Compound, Symmetry, Method, Result
Ba3 Bi2 O8, "R-3m, #166", r2SCAN, bulk over shear modulus 3.27; longitudinal sound speed 3.79 km/s; transverse sound speed 1.77 km/s; mean sound speed 1.99 km/s; Debye temperature 223 K; minimum lattice thermal conductivity 0.58 W/(m K)
Si1 Ti1 Y1, "P4/nmm, #129", r2SCAN, field gradient Vzz (Y) -3.08 ×10²¹ V/m²; field gradient's asymmetry (Y) 0.00; field gradient Vzz (Ti) -0.83 ×10²¹ V/m²; field gradient's asymmetry (Ti) 0.00; quadrupole coupling size (Ti) 4.97 MHz; highest NQR line (Ti) 1.06 MHz
Ir1 Rh1 Sr6, "Amm2, #38", r2SCAN+rVV10, elastic constant (C44) 14.9 GPa; elastic constant (C55) 9.4 GPa; elastic constant (C66) 16.0 GPa
Na2CuMnF8, C2/m, r2SCAN+U, electron density of states mass 8.6 m_e; effective density of conduction states at 300 K 6.3e+20 per cm³; distance to the next conduction band of its spin 0.10 eV; hole mass 32 m_e; hole density of states mass 22 m_e; effective density of valence states at 300 K 2.5e+21 per cm³